Computed values

Compound & Symmetry & System & Theory & Remark & E$_{surf}$ [J m-2] \\
\hline
Pt3Cu & Pmmm & (110) surface, 4.5 Å film & WC & doubtful: it includes the strain energy of another functional's geometry & 2.06 \\
Al1 As1 In1 P1(11-20) slab & R3m, #160 & 6.2 Å thin film & PET-MAD-S 1.6 (machine-learned potential) & - & 0.74 \\
C1 N2 Ta2 W1(010) slab & Amm2, #38 & 13.2 Å thin film & DFT (PBEsol) & - & 3.57 \\
B1 ZnO(110) slab & - & 4.6 Å thin film & MACE-MPA-0 (machine-learned potential) & - & 1.56 \\